Computed values

1. interstitial H in amorphous In-Sn-Zn oxide (In:Sn:Zn = 4:1:1), 150-atom sample no. 6, Fermi level at the conduction band minimum, against ½H2: HISS (remark: a learned potential made the glass; the activation energy is too high, to judge by measurements on In-Ga-Zn oxides) sum of the lowest formation energy and the long-range migration barrier, charge +1 0.33 eV